With PBE, we obtain for ordered Mo0.875W0.125 [Im-3m, no. 229] a V/N of 15.8 Å^3/atom.